Simulation summary

formula  space group  system  functional  remark  result
bare (111)-oriented copper surface  -  O atom (bonded to N) of intact adsorbed NO, adsorbed at an areal density of 1.14/nm²  r2SCAN on r2SCAN+rVV10 geometries  -  Bader charge of O (ground state) -0.42 e; Bader charge of O (with the core hole, counting its charge) -0.46 e; adsorbate's gain of Bader electrons with the core hole (which overstates the charge transfer) 1.08
rutile SnO2  P42/mnm  N on O's site next to Sb on Sn's site, charge 0, atom: O with 1 Sb at 2.03 Å and 2 Sn at 2.10 to 2.11 Å, 2.0 Å from the defect  DFT (r2SCAN)  -  Bader charge of O (ground state) -1.27 e; change in the Bader charge of O (from the perfect crystal) 0.02 e
wurtzite ZnO  P63mc  In on Zn's site next to Mg on Zn's site, charge +1  DFT (r2SCAN)  -  Bader charge of O (one atom 1.2 Å from the defect's centre) -1.34 e; Bader charge of O (one atom 2.0 Å from the defect's centre) -1.36 e; Bader charge of O (mean over 2 atoms 2.7 Å from the defect's centre) -1.26 e; Bader charge of Zn (mean over 4 atoms 2.9 Å from the defect's centre) 1.27 e; Bader charge of O (mean over 2 atoms 3.1 Å from the defect's centre) -1.36 e; Bader charge of O (one atom 3.5 Å from the defect's centre) -1.26 e
baddeleyite (zirconia)  -  Al_Zr-H_i pair, in the q = -2 charge state  DFT (r2SCAN)  -  Bader charge of O (one atom 2.6 Å from the defect's centre) -1.35 e; Bader charge of O (one atom 2.8 Å from the defect's centre) -1.36 e; Bader charge of O (one atom 2.9 Å from the defect's centre) -1.39 e; Bader charge of O (mean over 2 atoms 3.0 Å from the defect's centre) -1.37 e; Bader charge of O (one atom 3.6 Å from the defect's centre) -1.29 e; Bader charge of O (one atom 3.8 Å from the defect's centre, the lower in value of 2 sorts there) -1.42 e
α-cristobalite SiO2(101) slab with single (Q3) silanols at a coverage of 4.9 nm⁻²  -  surface O atom (bonded to H and Si, and to Hf of the adsorbate; level with the adsorbate-free surface's top heavy atom) beside the adsorbed product of the step Hf-O-H* + SiCl4 → Hf-O-SiCl3* + HCl (earlier: HfCl4 binds at O-H and loses Cl as HCl, then H2O replaces the grafted group's Cl with OH, releasing HCl (three times)), adsorbed at an areal density of 0.61/nm²  r2SCAN on r2SCAN+rVV10 geometries  the product may have lower forms  Bader charge of O (ground state) -1.47 e; Bader charge of O (with the core hole, counting its charge) -0.90 e
InGaZnO4  P2/m  Si on Ga's site, Ga and Zn ordered in rows, charge +1, atom: O with 1 Si at 1.67 Å, 1 Ga at 2.00 Å and 1 Zn at 2.10 Å, 1.7 Å from the defect  DFT (r2SCAN)  -  Bader charge of O (ground state) -1.49 e; change in the Bader charge of O (from the perfect crystal) -0.19 e
c-indium oxide  -  Ti_In, charge +1, on the In site with 6 O at 2.13 to 2.23 Å, atom: O with 1 Ti at 1.97 Å and 3 In at 2.22 to 2.32 Å, 2.0 Å from the defect  DFT (r2SCAN)  -  Bader charge of O (ground state) -1.26 e; change in the Bader charge of O (from the perfect crystal) 0.03 e
bare C54-TiSi2(001)  -  O atom (bonded to C, and to Si and Ti of the surface) of intact adsorbed acetone, coverage 0.64 per nm²  r2SCAN on r2SCAN+rVV10 geometries  the thin slab distorts; the surface is metastable, as it has a lower form  Bader charge of O (ground state) -1.34 e; Bader charge of O (with the core hole, counting its charge) -0.83 e; adsorbate's gain of Bader electrons with the core hole (which overstates the charge transfer) 0.45
Al3Ni2  P-3m1  O bound to the Al vacancy, minimum-energy V_Al site, O neighbors: 3 Al, one Ni relocated to give Ni_Al + V_Ni  DFT (r2SCAN)  -  Bader charge of O -1.77 e; Bader volume of O 14.7 Å³
amorphous Al2O3 with 7.2 OH groups/nm²  -  surface O atom (bonded to H and 2 Al; donating an H bond to O; 1.3 Å below the surface's top heavy atom)  r2SCAN on r2SCAN+rVV10 geometries  one small patch, and a learned potential made the glass; the surface is metastable, as it has a lower form  Bader charge of O (ground state) -1.51 e; Bader charge of O (with the core hole, counting its charge) -0.91 e
clean m-HfO2(-111)  -  surface O atom (bonded to 2 Hf, and to Si of the adsorbate; 0.1 Å above the adsorbate-free surface's top heavy atom) beside reacted SiMe2(NMe2)2 (split into C4H12NSi (on Hf and O) and C2H6N (on Hf)), adsorbed at an areal density of 0.76/nm²  r2SCAN on r2SCAN+rVV10 geometries  other products may be lower  Bader charge of O (ground state) -1.50 e; Bader charge of O (with the core hole, counting its charge) -0.88 e
TiN(111), with a full layer of O in the places of the next N, and H on one O in three  -  O atom (bonded to 2 O, and to Ti of the surface) of intact adsorbed O3, coverage 1.08 per nm²  r2SCAN on r2SCAN+rVV10 geometries  an idealized termination; at best metastable, as a reacted form is lower; a bond of the surface opens  Bader charge of O (ground state) -0.12 e; Bader charge of O (with the core hole, counting its charge) -0.12 e; adsorbate's gain of Bader electrons with the core hole (which overstates the charge transfer) 0.93
bare Ir(111)  -  O atom (bonded to C) of intact adsorbed CoCp(CO)2, coverage 0.98 per nm²  r2SCAN on r2SCAN+rVV10 geometries  partly dissociated, with a bond stretched by over 18%; at best metastable, as a reacted form is lower  Bader charge of O (ground state) -1.15 e; Bader charge of O (with the core hole, counting its charge) -0.74 e; adsorbate's gain of Bader electrons with the core hole (which overstates the charge transfer) 0.88
Ru(0001), with a full layer of H in fcc hollows  -  O atom (in CHOS; bonded to C) of reacted COS (turned into CHOS (with H from the slab, on Ru)), coverage 0.99 per nm²  r2SCAN on r2SCAN+rVV10 geometries  other products may be lower; a charge-transfer final state, so the main line may lie higher  Bader charge of O (with the core hole, counting its charge) -0.72 e; adsorbate's gain of Bader electrons with the core hole (which overstates the charge transfer) 0.84
Si(100)-(2×1), with one OH and one H on each dimer, and every OH on the same side of the row  -  surface O atom (bonded to H and Si, and to Ta of the adsorbate; 0.1 Å above the adsorbate-free surface's top heavy atom) beside intact adsorbed Ta(NMe2)5, coverage 0.85 per nm²  r2SCAN on r2SCAN+rVV10 geometries  -  Bader charge of O (ground state) -1.47 e; Bader charge of O (with the core hole, counting its charge) -0.92 e
clean NiSi(010) slab (Miller indices referred to the Pnma cell with b shortest)  -  O atom (bonded to H and C, and to Ni of the surface) of intact adsorbed EtCOOH, adsorbed at an areal density of 0.89/nm²  r2SCAN on r2SCAN+rVV10 geometries  the thin slab distorts; the surface is metastable, as it has a lower form; at best metastable, as a reacted form is lower; a bond of the surface opens  Bader charge of O (ground state) -1.17 e; Bader charge of O (with the core hole, counting its charge) -1.07 e; adsorbate's gain of Bader electrons with the core hole (which overstates the charge transfer) 0.52
cuprous oxide  Pn-3m  Cl_O-v_O pair, charge -1, atom: O with 4 Cu at 1.82 to 1.90 Å, 4.2 Å from the defect  DFT (r2SCAN)  -  Bader charge of O (ground state) -1.09 e; change in the Bader charge of O (from the perfect crystal) 0.01 e
Mo(110), with half a layer of O in threefold hollows (2×1)  -  O atom (bonded to C, and to 2 Mo of the surface) of intact adsorbed acetic acid, coverage 0.89 per nm²  r2SCAN on r2SCAN+rVV10 geometries  -  Bader charge of O (ground state) -1.27 e; Bader charge of O (with the core hole, counting its charge) -0.79 e; adsorbate's gain of Bader electrons with the core hole (which overstates the charge transfer) 0.58
HZO  Pc  W_Hf-O_i pair, polar orthorhombic polymorph, (001) planes occupied alternately by hafnium and zirconium, defect of net charge 0 at the oxygen position 2.04 to 2.13 Å from 2 Hf and 2.17 Å from 1 Zr  DFT (r2SCAN)  -  Bader charge of O (mean over 2 atoms 1.2 Å from the defect's centre) -1.14 e; Bader charge of O (one atom 2.3 Å from the defect's centre) -1.25 e; Bader charge of O (one atom 2.6 Å from the defect's centre) -1.26 e; Bader charge of Hf (one atom 2.7 Å from the defect's centre) 2.64 e; Bader charge of O (one atom 2.7 Å from the defect's centre) -1.24 e; Bader charge of Zr (one atom 2.7 Å from the defect's centre) 2.67 e
hexagonal lanthanum oxide  -  H_i-H_i pair, defect charge +2, O site with CN = 4, host d(O–La) = 2.37–2.45 Å  DFT (r2SCAN)  -  Bader charge of O (one atom 3.6 Å from the defect's centre) -1.37 e; Bader charge of O (mean over 2 atoms 3.7 Å from the defect's centre) -1.37 e; Bader charge of O (one atom 3.8 Å from the defect's centre) -1.36 e; Bader charge of La (one atom 3.9 Å from the defect's centre) 2.08 e; Bader charge of O (one atom 4.1 Å from the defect's centre) -1.36 e
silicon carbide  F-43m  substitutional O solute on the Si site at a coherent (111) twin boundary, rotational twin, charge state 0  DFT (r2SCAN)  -  Bader charge of O (on the site nearest the fault plane) -0.85 e; distance from O to its nearest atom (on the site nearest the fault plane) 1.547 Å; Bader charge of O (far from the fault) -0.85 e; distance from O to its nearest atom (far from the fault) 1.55 Å; relaxation volume (far from the fault) 1.1 Å³
bare (111)-oriented rhodium surface  -  O atom (bonded to C, and to Rh of the surface) of intact adsorbed acetic acid, adsorbed at an areal density of 1.01/nm²  r2SCAN on r2SCAN+rVV10 geometries  -  Bader charge of O (ground state) -1.17 e; Bader charge of O (with the core hole, counting its charge) -0.73 e; adsorbate's gain of Bader electrons with the core hole (which overstates the charge transfer) 0.56
structurally distorted (100)-oriented cubic TaN with a bare surface  -  O atom (in OH; bonded to H, and to Ta of the surface) of reacted acetic acid (split into C2H3O (on Ta) and OH (on Ta)), adsorbed at an areal density of 0.65/nm²  r2SCAN on r2SCAN+rVV10 geometries  the thin slab distorts; the surface is metastable, as it has a lower form; other products may be lower  Bader charge of O (ground state) -1.20 e; Bader charge of O (with the core hole, counting its charge) -0.82 e; adsorbate's gain of Bader electrons with the core hole (which overstates the charge transfer) 0.50